Calculated properties

## Zr5C2N3 [#166]
r2SCAN meta-GGA results
average DOS within approximately ±0.4 eV of the Fermi level: 0.242 states/eV per atom

## Ni2Al5 [P63/mmc], neutral Al vacancy (next to 6 Al and 6 Ni), 28-atom cell
r2SCAN meta-GGA results
average DOS within approximately ±0.4 eV of the Fermi level: 0.331 states/eV per atom

## HfZr2TiN4 [P2/m], S substituting for N (next to 2 Hf, 1 Ti and 3 Zr), 25% S
r2SCAN meta-GGA results
average DOS within approximately ±0.4 eV of the Fermi level: 0.339 states/eV per atom

## NbW3Se8 [#187], iodine incorporated on the selenium sublattice (ISe) (site 2 of 4), 1 in 24
rVV10 results
average DOS within approximately ±0.4 eV of the Fermi level: 0.298 states/eV per atom

## Ti3W3C5 [#8], neutral titanium monovacancy (VTi) (site 1 of 2), 33-atom cell
DFT-LDA results
average DOS within approximately ±0.4 eV of the Fermi level: 0.327 states/eV per atom

## theta-Al2Cu, silver incorporated on the copper sublattice (AgCu), 1 in 8
rVV10 results
average DOS within approximately ±0.4 eV of the Fermi level: 0.346 states/eV per atom

## TiMoTe4 [#187], vanadium incorporated on the molybdenum sublattice, 1 in 4
DFT-LDA results
average DOS within approximately ±0.4 eV of the Fermi level: 0.576 states/eV per atom

## NbWSe3Te [#156], neutral tungsten monovacancy (VW), 24-atom cell
rev-vdW-DF2 results
remark: doubtful
average DOS within approximately ±0.4 eV of the Fermi level: 0.829 states/eV per atom

## Si4CGe3 [#38]
AM05 results
average DOS within approximately ±0.4 eV of the Fermi level: 0.138 states/eV per atom

## TiNiSi4 [#166], cobalt incorporated on the nickel sublattice (CoNi), 1 in 4
DFT (PBEsol) results
average DOS within approximately ±0.4 eV of the Fermi level: 0.315 states/eV per atom

## PtNiCuAl3 [#160], tin incorporated on the aluminum sublattice (SnAl) (next to 3 Al, 3 Cu, 3 Ni and 1 Pt), 1 in 12
r2SCAN meta-GGA results
average DOS within approximately ±0.4 eV of the Fermi level: 0.470 states/eV per atom

## delta-molybdenum mononitride [#186]
DFT-LDA results
average DOS within approximately ±0.4 eV of the Fermi level: 0.396 states/eV per atom

## MoGeSi [#63], tungsten incorporated on the molybdenum sublattice (WMo), 8.33% W
optB88-vdW results
average DOS within approximately ±0.4 eV of the Fermi level: 0.196 states/eV per atom

## HfTi2N3 [#164], selenium incorporated on the nitrogen sublattice (SeN) (next to 3 Hf and 3 Ti), 16.7% Se
DFT-LDA results
average DOS within approximately ±0.4 eV of the Fermi level: 0.430 states/eV per atom

## SnSiGe2 [P3m1]
revTPSS results
average DOS within approximately ±0.4 eV of the Fermi level: 0.116 states/eV per atom

## Cu4TiP2As2 [#123]
optB88-vdW results
average DOS within approximately ±0.4 eV of the Fermi level: 0.533 states/eV per atom